Within DFT (PBE), a (110) slab of TiO2 (anatase) (5.4 Å film) is found to have a computed E_g of 2.8 eV. Experiment gives bulk TiO2 (anatase, I41/amd) a band gap of 3.2 eV (bulk value).
A neutral Sc vacancy in ScIn3N4 (Pm-3m) (32-atom cell, from the pure elements) was studied in DFT (PBEsol) (remark: doubtful), where its formation energy E_f equals 8.8 eV.
Within PBE+D3(BJ), an isolated sheet of rhombohedral GeCrTe3 (R-3) (2 layers) is found to have a mean nearest-neighbor separation of 2.591 Å, a height difference Δz between the highest and lowest atoms of 10.10 Å and an average interlayer spacing of 6.661 Å.
A neutral Al vacancy (V_Al) in Nb2AlC MAX phase (32-atom cell, from the pure elements) was studied in r2SCAN meta-GGA (remark: doubtful), where its formation energy E_f equals 3.3 eV.
Within PBE+SOC, an orthorhombic InI(010) slab (Cmcm) (12.5 Å film) is found to have a surface energy per unit area of 0.0 J/m².
orthorhombic ordered Ga0.8Al0.2P (Imm2) was studied in PET-MAD-S 1.6 (machine-learned potential) (remark: without LO-TO splitting), where its highest-frequency Γ mode without LO–TO splitting equals 435 1/cm.
Within DFT (PBEsol), an orthorhombic TiSnO4(010) slab (Cmmm) (10.0 Å film) is found to have a surface energy per unit area of 0.9 J/m².
Within DFT (PBE), a half-Heusler TiNiSi(110) slab (3.9 Å film) is found to have an ionisation energy of 4.1 eV.
Within DFT-LDA, Sb substituting for Cu in a sheet of SnCuO2 (11.1% Sb) (remark: doubtful) is found to have a work function Φ of 5.1 eV.
Within DFT (PBE), B20 CoSi (P213) is found to have an a-axis lattice constant of 4.431 Å. Experimentally, it has a = 4.444 Å (B20).
trigonal ordered WS0.5Se1.5 (P3m1) was studied in PBE+D3(BJ), where its a-axis lattice constant equals 3.248 Å and its cell length c equals 12.62 Å.
Within r2SCAN+D3(BJ), a sheet of 2H-SnS2 (P-3m1) (3 layers) is found to have a computed E_g of 1.8 eV. Experimentally, SnS2 (P-3m1) has a band gap of 2.27 eV (monolayer).